{"compound": "*SiHCH₃ → *SiCH₃ + *H over Mo(110)", "method": "rev-vdW-DF2", "remark": "this method missed its lab check; the saddle is mainly another motion than the bond's breaking", "activation barrier from the adsorbed reactant [eV]": 0.25}
{"compound": "surface decomposition of Ru(CH₂CHCHCH)* to Ru* + CH₂CHCHCH* over Ru(0001)", "method": "RPBE//rev-vdW-DF2", "activation barrier from the adsorbed reactant [eV]": 0.82}